Calculated properties

With r2SCAN+rVV10, we obtain for orthorhombic Cu2TlBr3 (#36) a computed E_g (direct) of 1.79 eV.
Calculations on trigonal Sc2CBr2 (#164) with r2SCAN+rVV10 yield an E_f of -1.53 eV per atom.
With r2SCAN meta-GGA, we obtain for tetragonal Au3Pt9Fe4 (#123) a maximum local magnetic moment of 3.63 μB, a magnetisation μ_0M of 0.00 T, a spin polarization ratio at the Fermi energy (absolute value) of 0.0 % and an energy gain of the FM state over the most stable alternative spin configuration of -72 meV per magnetic atom.
Calculations on hexagonal Cu3TiZr2 (#194) with r2SCAN meta-GGA yield a volume per atom of 16.0 Å^3/atom.